Computed values

SiH2CH3 adsorbed on Si-terminated CoSi2(111) precovered with 2.7 Me-amd per nm², 1.49 nm² cell, Me-amd: N,N'-dimethylacetamidinate; rev-vdW-DF2 (remark: this method missed its lab check on clean surfaces; an adsorbed state may be short-lived; the layer has a lower arrangement that the search missed; the clean surface's cell may differ in width); adsorption energy penalty vs. the clean surface (positive = weaker binding): -0.04 eV
reaction Al(EtCp)(CH3)2* → Al(CH3)2* + (EtCp)* on Al-terminated NiAl(100); harmonic transition-state theory on RPBE//rev-vdW-DF2 (remark: an adsorbate's ring lies on the surface, and has nearly left its metal; no saddle, as the path falls straight to the products); decadic logarithm of the forward rate coefficient in s⁻¹ at 200 °C: 13.0; decadic logarithm of the forward rate coefficient in s⁻¹ at 300 °C: 13.1; decadic logarithm of the forward rate coefficient in s⁻¹ at 400 °C: 13.1
decomposition of surface-bound Ni(CH₂CHCH₂) to Ni* and CH₂CHCH₂* on Al-terminated Ni₂Al₃ (10-11); harmonic transition-state theory on optB88-vdW//rev-vdW-DF2 (remark: the same calculation in rev-vdW-DF2 missed its lab check on barriers); decadic logarithm of the forward rate coefficient in s⁻¹ at 200 °C: 5.0; decadic logarithm of the forward rate coefficient in s⁻¹ at 300 °C: 6.4; decadic logarithm of the forward rate coefficient in s⁻¹ at 400 °C: 7.3; log₁₀(k_−1/s⁻¹), reverse step, per site with θ = 1 for each reacting adsorbate, T = 300 °C: 6.5
Cl/Rh(100) with 13.9 Cl atoms nm⁻² adsorbed on the originally clean surface, 1.15 nm² cell; r²SCAN+rVV10 (remark: a rebuilt layer, which a real surface needn't reach; its electronic state is in doubt; r2SCAN+rVV10's magnetism here may be an artefact); mean Bader charge per added chlorine atom bonded to 2 Rh: -0.35 e; d(Cl-Rh), mean for added Cl bonded to 2 Rh: 2.360 Å
bulk diffusion of Al in Ru; GGA-PBEsol (remark: the same calculation in r2SCAN missed its lab check); Al_Ru–V_Ru pair migration barrier: 2.23 eV
Ni (Fm-3m), free-standing 1.4 nm thick (111) film, 7 atomic layers; GGA-PBEsol; g(E_F), electronic density of states per atom at the Fermi level: 1.79 states/(eV atom)
4H-silicon carbide, molybdenum substituting for silicon (Mo_Si), 4H polytype, charge -1, spin 3/2, on the quasi-cubic site of Si, about Cs symmetry, nucleus: Si with 4 C at 1.85 to 1.91 Å, 3.06 Å from the atom with the most spin, mean of 3 alike; PBEsol on HSE06 geometries (remark: the isotropic part lacks core polarization); ²⁹Si Fermi contact term: -19.2 MHz; ²⁹Si dipolar hyperfine coupling T (A∥ = a_iso + 2T): -0.88 MHz
HfSiO4 (I41/amd), N on O's site next to a vacancy of O, charge +2, Cs symmetry, local vibrational mode: the only one, mainly a stretch of Si-N, in a phonon gap; PBEsol at r²SCAN's lattice (remark: its lab check passed, but had no case like this); harm. freq.: 802 cm⁻¹